{"compound": "diamond-cubic germanium", "space_group": "Fd-3m, #227", "system": "V_Ge-Bi_Ge associate, at the measured lattice, charge -2, spin 1/2, about Cs symmetry, nucleus: Ge with 4 Ge at 2.45 to 2.48 Å, 4.26 Å from the atom with the most spin, mean of 2 alike", "method": "PBEsol on HSE06 geometries", "remark": "probably depends on the cell's size; sensitive to the k-mesh; the isotropic part lacks core polarization", "⁷³Ge Fermi contact hyperfine interaction [MHz]": -5.16, "⁷³Ge anisotropic hf coupling A_aniso (A∥ = A_iso + 2A_aniso) [MHz]": -1.61}
{"compound": "rutile GeO2", "space_group": "P42/mnm", "system": "Al on Ge's site next to a vacancy of O, charge 0, spin 1/2, about C2v symmetry, nucleus: Ge with 6 O at 1.87 to 1.91 Å, 3.42 Å from the atom with the most spin, mean of 4 alike", "method": "PBEsol on HSE06 geometries", "remark": "this charge is never the stable one; the isotropic part lacks core polarization", "⁷³Ge Fermi contact hyperfine interaction [MHz]": -17.6, "⁷³Ge anisotropic hf coupling A_aniso (A∥ = A_iso + 2A_aniso) [MHz]": -0.27}